Task: estimate the r²SCAN+rVV10 result for substitutional O on the N site in h-BN.
Answer: Bader charge of the O atom (defect charge +1) -1.66 e and Bader charge of the O atom (defect charge -1) -1.63 e

Task: estimate the DFT-r2SCAN result for O in an interstitial position in 3C-CSi.
Answer: Bader charge of the O atom (defect charge 0) -1.49 e